MgMn6Sn6 [P6/mmm, #191] was studied in PBEsol (remark: doubtful: the average over energy may be far from the value at the Fermi level itself, and can even change the other way), where its density of states within about 0.4 eV of the Fermi energy equals 0.603 states/eV per atom and its spin polarisation in the vicinity of the Fermi level equals -29.62 %.
Li4Tl2CSe [R-3m, #166] was studied in AM05, where its formation energy from the elements equals 0.08 eV per atom.